Within r²SCAN, Cu2GdO4 (C2/c) (at T = 300 K) is found to have a frequency below which heat is carried (50%) of 62 cm-1 and a frequency below which heat is carried (90%) of 145 cm-1.

YbBaSi4N7 (P63mc) (at T = 600 K) was studied in r²SCAN, where its frequency below which heat is carried (50%) equals 67 cm-1 and its frequency below which heat is carried (90%) equals 292 cm-1.